[WC] ZrTiS4 (Imma): cell volume per atom = 20.8 Å³/atom
[GAM] Sr2AuSb (Fm-3m): cell volume per atom = 32.9 Å³/atom